Calculations on Mn2CaBaO6 (space group Fm-3m) with DFT-PBE (remark: not the ground state) yield a volume of 11.6 Å³/atom. With PET-OMat-S (machine-learned potential), we obtain for Pd3Ni4Pt4Si5 (space group Pm) a volume of 14.1 Å³/atom. Calculations on IrCo3Si4 (space group R3) with DFT (LDA) yield a volume of 11.1 Å³/atom. Calculations on ZrHfO4 (space group Pc) (uniaxial strain ∥ [001]: -1.6%) with DFT-PBEsol yield a volume of 11.0 Å³/atom.